First-principles data

When the (010) surface of LiLa2TaO6 in P21/c (5.8 Å film) is calculated with DFT (PBEsol), the calculated E_g is 3.37 eV. When Tl2In2IClBr2 in P4mm is calculated with PBE0@PBE, the calculated E_g is 2.77 eV. We ran HSE06@PBE on a sheet of PbSiCTe in R3m (1 layer) and found that its calculated E_g is 1.15 eV. We ran DFT (PBE) on alpha-PbF₂ and found that its calculated E_g is 4.42 eV. When PbF2 (cubic, Fm-3m) is measured, the band gap is 5.0 eV. When Sr₃CaSc₂Ru₂O₁₂ in R3 is calculated with DFT (PBE) (remark: doubtful: the gap is so narrow that the bands may be crossed or inverted), the calculated E_g is 0.06 eV. When the (001) face of rock-salt PbTe in Fm3̄m (d_slab = 12.9 Å) is calculated with SCAN, the calculated E_g is 1.15 eV. When bulk PbTe (cubic, Fm-3m) is measured, the band gap is 0.31 eV (298 K). We ran DFT (PBE) on the (100) face of RuNiSi₂ in P2₁ (d_slab = 13.7 Å) and found that its calculated E_g is 0.00 eV. We ran DFT (PBEsol) on the (100) face of Lu₂Pd₂Pb in P4/mbm (d_slab = 3.8 Å) and found that its calculated E_g is 0.00 eV.